We ran RPBE on rescaled rev-vdW-DF2 geometries on one Ru atom filling a single Si vacancy 5.1 Å beneath the Si/Ti-terminated (0001) facet of Ti₅Si₃ (remark: the same calculation in rev-vdW-DF2 missed its lab check on pure metals; run without spin, though it may be magnetic) and found that its substitution energy (Ru taken from solid Ru, Si returned to solid Si) is 1.61 eV.